First-principles data

compound; space group; system; method; result
FeCuSr2O3S; P4/nmm, No. 129; -; r2SCAN; "calculated density 5.26 g/cm3; decomposition energy (negative if stable) -5 meV atom⁻¹; E_coh per atom 5.07 eV/atom"
PtMn3Ti4; Pmmm, No. 47; (001)-oriented surface; r2SCAN; surface energy per unit area 1.8 J/m^2